First-principles data

TlCuHfS3 in Cmcm, (110) surface, 7.1 Å film; GGA-PBEsol; electron affinity: 3.8 eV
Pd3ZnIn2 in P4/mmm; WC (remark: doubtful: it includes the strain energy of another functional's geometry); formation energy: -0.5 eV per atom
Ca2SnTe3 in P-3m1, (10-10) surface, 11.6 Å film; GGA-PBEsol; ionization energy: 3.6 eV
lithium niobite (LiNbO2) in R3m, No. 160, (11-20) facet, thickness t = 10.1 Å; LDA (remark: doubtful: it includes the strain energy of another functional's geometry); surface energy: 2.6 J/m²